Calculated properties

PET-OMat-S (machine-learned potential) run on Ni2RuTiSi5 (space group P3m1, no. 156) finished: atomic volume = 14 A^3/atom
r²SCAN run on hcp tantalum finished: DOS near EF (about ±0.2 eV) = 1.218 states/eV per atom, average electron speed at the Fermi level = 5.079 10⁵ m/s, E − E(Pm-3n) = 284.7 meV atom⁻¹
HSE06 run on AuCuK2Cl6 (space group I4/mmm, no. 139), +0.5% equibiaxial strain in (001) finished: perpendicular strain ε⊥ along the (001) normal = -0.380 %
r²SCAN+D3(BJ) run on PbH3Cl (space group Cmc21, no. 36) finished: ΔHf = 0.0 eV atom⁻¹
PET-OMat-S (machine-learned potential) run on PtSnTaS6 (space group P3m1, no. 156) (remark: doubtful: it includes the strain energy of another functional's geometry) finished: ΔHf = -0.6 eV atom⁻¹
SCAN+rVV10 run on Sn4Se5 (space group I4/m, no. 87), applied [100]–[001] shear of +4.5% finished: DOS near EF (about ±0.2 eV) = 0.470 states/eV per atom
PET-OMat-S (machine-learned potential) run on CdNiF6 (space group R-3, no. 148) finished: atomic volume = 13 A^3/atom
PET-OMat-S (machine-learned potential) run on Ti5Cd3 (space group Cmmm) finished: B0 = 89 GPa